{"formula": "ordered Ta0.5Nb0.5O2", "sg": "P21", "xc": "DFT-HSE06", "volume [Å³ per atom]": 11.6}